Calculated properties

crystal, space group, case, lab value, method, remark, result
titanium monosulphide, "R-3m, No. 166", -, -, DFT (r2SCAN), -, DOS within ~0.2 eV of EF 0.780 states/eV per atom
ordered WGe0.5Si1.5, "Amm2, No. 38", -0.8% (001) biaxial strain, -, DFT (PBEsol), -, DOS within ~0.2 eV of EF 0.123 states/eV per atom; E_strain 2.925 meV per atom; average in-plane stress (tensile positive) -4.125 GPa
Sc2GaBi3, P-6m2, -1.5% biaxial strain in the (11-20) plane, -, DFT (PBE), -, DOS within ~0.2 eV of EF 0.611 states/eV per atom; E_strain 1.292 meV per atom; average in-plane stress (tensile positive) -0.530 GPa
SnFe3Mn3Ge, "P-6m2, No. 187", under 10 GPa pressure, -, DFT (PBE), -, DOS within ~0.2 eV of EF 0.782 states/eV per atom; spin polarization around the Fermi energy 22.19 %; largest local spin magnetic moment μ_spin 1.758 μB
Ga3N2As, P3m1, +1% biaxial strain in the (0001) plane, -, DFT-LDA, -, DOS within ~0.2 eV of EF 0.102 states/eV per atom
Al4Ni3Co, "P4/mmm, No. 123", under 6 GPa pressure, -, DFT (PBEsol), -, DOS within ~0.2 eV of EF 0.457 states/eV per atom
PdAl, R-3m, -, -, PBEsol+SOC, -, DOS within ~0.2 eV of EF 0.277 states/eV per atom; average Fermi velocity 9.611 10⁵ m/s
zinc-blende chromium(III) phosphide, -, -, -, DFT (PBE), -, DOS within ~0.2 eV of EF 0.581 states/eV per atom; average Fermi velocity 4.015 10⁵ m/s; spin polarization around the Fermi energy -3.37 %; largest local spin magnetic moment μ_spin 2.402 μB; relative energy vs. the Pnma polymorph 606.4 meV per atom
ZrWNbC3, P3m1, -, -, DFT (r2SCAN), -, DOS within ~0.2 eV of EF 0.344 states/eV per atom
CoFeMn2, "P4mm, No. 99", -0.75% (110) biaxial strain, -, PW91, -, DOS within ~0.2 eV of EF 0.979 states/eV per atom; average Fermi velocity 1.882 10⁵ m/s; spin polarization around the Fermi energy 55.30 %; largest local spin magnetic moment μ_spin 2.585 μB
tantalum monoarsenide, "Fm-3m, No. 225", -, -, WC, -, DOS within ~0.2 eV of EF 0.788 states/eV per atom; average Fermi velocity 6.025 10⁵ m/s; relative energy vs. the I41md polymorph 556.1 meV per atom
tungsten(IV) sulfide, "P42/mnm, No. 136", -, -, DFT-LDA, -, DOS within ~0.2 eV of EF 0.537 states/eV per atom
Ni5Pd3, "P2/m, No. 10", -, -, DFT (PBEsol), -, DOS within ~0.2 eV of EF 1.601 states/eV per atom; spin polarization around the Fermi energy -75.65 %; largest local spin magnetic moment μ_spin 0.772 μB
Al2Ga3N3As2, R3m, -, -, DFT-LDA, -, DOS within ~0.2 eV of EF 0.195 states/eV per atom
Heusler InCu2Sc, "Fm-3m, No. 225", -, -, DFT (PBEsol), -, DOS within ~0.2 eV of EF 0.386 states/eV per atom; average Fermi velocity 6.109 10⁵ m/s
Ti2CSi, "R-3m, No. 166", -1.6% (0001) biaxial strain, -, DFT (PBEsol), -, DOS within ~0.2 eV of EF 0.456 states/eV per atom; average Fermi velocity 4.044 10⁵ m/s; E_strain 7.827 meV per atom; average in-plane stress (tensile positive) -5.456 GPa
WC-type VN, P-6m2, -, -, DFT-LDA, doubtful, DOS within ~0.2 eV of EF 0.168 states/eV per atom
InGaPSb, Pm, +1.5% biaxial strain in the (001) plane, -, DFT-LDA, -, DOS within ~0.2 eV of EF 0.088 states/eV per atom
WReS4, -, "sheet, +2% biaxial strain in its plane", -, DFT (PBEsol), -, DOS within ~0.2 eV of EF 0.530 states/eV per atom; E_strain 7.723 meV per atom; mean normal membrane stress (tension positive) 2.121 N/m
TiHf2N3, "P-3m1, No. 164", -1.5% (0001) biaxial strain, -, DFT (PBEsol), -, DOS within ~0.2 eV of EF 0.329 states/eV per atom; E_strain 7.592 meV per atom; average in-plane stress (tensile positive) -7.432 GPa
NiCuAl4, P4/mmm, on the lattice of AgCuAl4, -, DFT (PBEsol), -, DOS within ~0.2 eV of EF 0.386 states/eV per atom
PdIrSi, Amm2, on the lattice of PdNiSi, -, revPBE, -, DOS within ~0.2 eV of EF 0.525 states/eV per atom
PtCo2PdGe2, "P-6m2, No. 187", -, -, DFT-LDA, -, DOS within ~0.2 eV of EF 0.971 states/eV per atom; spin polarization around the Fermi energy -37.99 %; largest local spin magnetic moment μ_spin 0.936 μB
Bi2AuTl, "P4/mmm, No. 123", -, -, rSCAN, "doubtful: the k-mesh, or the interpolation on it, may be too coarse", DOS within ~0.2 eV of EF 0.528 states/eV per atom; average Fermi velocity 8.251 10⁵ m/s
SnVS2Se2, "P3m1, No. 156", -, -, PBE+D3(BJ), -, DOS within ~0.2 eV of EF 0.389 states/eV per atom; spin polarization around the Fermi energy 75.02 %; largest local spin magnetic moment μ_spin 1.167 μB
ordered ZrSi0.5Ge0.5, "Pmmm, No. 47", lattice parameters set to Ti2SiGe values, -, DFT (PBE), -, DOS within ~0.2 eV of EF 0.384 states/eV per atom; average Fermi velocity 5.985 10⁵ m/s
TiMoTe4, -, sheet, -, DFT-LDA, -, DOS within ~0.2 eV of EF 0.644 states/eV per atom
B1 zinc telluride, -, -, -, PBEsol+SOC, -, DOS within ~0.2 eV of EF 0.518 states/eV per atom; average Fermi velocity 6.182 10⁵ m/s
Nb4Ta2C3, "C2/m, No. 12", ordered C2/m structure with 39% unlike-atom pairs, -, DFT (r2SCAN), -, DOS within ~0.2 eV of EF 0.242 states/eV per atom; total energy with respect to the C2/m configuration with 50% unlike-atom pairs 0.108 meV per atom
chromium(III) vanadate, "Cmmm, No. 65", -, "CrVO4 (Cmcm): ordered moment 2.1 μB (for Cr, 4.2 K)", DFT-LDA, -, DOS within ~0.2 eV of EF 0.436 states/eV per atom; spin polarization around the Fermi energy 62.12 %; largest local spin magnetic moment μ_spin 2.120 μB
CaFeH3, Pm-3m, -, -, DFT (PBE), doubtful, DOS within ~0.2 eV of EF 0.204 states/eV per atom; spin polarization around the Fermi energy 15.06 %
ZrGa, "P-6m2, No. 187", lattice parameters set to HfZr values, -, DFT (PBEsol), -, DOS within ~0.2 eV of EF 1.191 states/eV per atom; average Fermi velocity 3.384 10⁵ m/s